According to r2SCAN + T-matrix, Se on O's site in ZnInGaO4 (R3m) (ordered model, (1 Ga + 3 Zn)-coordinated O site, neutral) (remark: not checked against measurements; the real, disordered material conducts heat much less well) has a resonance frequency for phonon scattering of 2.1 THz.
According to r2SCAN + T-matrix, the Mg_B defect in zinc-blende boron nitride (defect charge of -1) (remark: not checked against measurements; the defect's scattering is probably a little low; a weak resonance can come from the cell's size) has a resonance frequency for phonon scattering of 9.2 THz.
At the r2SCAN + T-matrix level, the Ni_C defect in 3C-silicon carbide (relaxed off-site Ni, interstitial–vacancy-like configuration, defect charge +2) (remark: not checked against measurements; the defect's scattering is probably a little low; a weak resonance can come from the cell's size) shows a resonance frequency for phonon scattering of 3.6 THz.
According to HSE06 (partly with r2SCAN force constants) + T-matrix, the Ca_Si defect in zinc-blende GeSi (F-43m) (ordered approximant, charge state q = -2, with Ca off-centering) (remark: not checked against measurements; from a small supercell, whose images affect the defect strongly; the real, disordered material conducts heat much less well) has a resonance frequency for phonon scattering of 1.8 THz.
At the PBEsol (partly with r2SCAN force constants) + T-matrix level, the Al_In defect in wurtzite indium nitride (P6_3mc) (charge state q = 0) (remark: not checked against measurements; the host's gap nearly or wholly closes in this functional) shows a resonance frequency for phonon scattering of 4.8 THz.
At the PBEsol (partly with r2SCAN force constants) + T-matrix level, interstitial Mg in wurtzite AlN (P63mc) (charge +2) (remark: not checked against measurements; the defect's scattering is probably a little low; a weak resonance can come from the cell's size) shows a resonance frequency for phonon scattering of 5.5 THz.
At the HSE06 (partly with r2SCAN force constants) + T-matrix level, the Ce_Al defect in α-alumina (defect charge of +1) (remark: not checked against measurements; the defect's scattering is probably a little low; a weak resonance can come from the cell's size) shows a resonance frequency for phonon scattering of 2.9 THz.
According to HSE06 (partly with r2SCAN force constants) + T-matrix, the Te_P defect in ZB indium phosphide (defect charge of +1) (remark: not checked against measurements; the defect's scattering is probably a little low; a weak resonance can come from the cell's size) has a resonance frequency for phonon scattering of 1.5 THz.